Calculated properties

* ZnCrF$_{6}$ (R$\bar{3}$, no. 148): HISS max. atomic spin moment m$_{s}$ 1.730 μB
* V$_{2}$OH$_{2}$F$_{2}$ (C2/c, no. 15), +2.4% shear strain between [010] and [001]: r2SCAN+rVV10 max. atomic spin moment m$_{s}$ 1.560 μB, ΔE vs. the undeformed cell 1.327 meV per atom, shear stress τ 1.655 GPa
* C$_{8}$H$_{12}$Cl$_{4}$N$_{4}$O$_{2}$V$_{2}$ (P$\bar{1}$, no. 2), at 1 GPa: SCAN+rVV10 max. atomic spin moment m$_{s}$ 1.006 μB
* W$_{2}$MoVTe$_{8}$ (P3m1, no. 156), +1.5% biaxial strain in the (0001) plane: DFT-LDA max. atomic spin moment m$_{s}$ 0.745 μB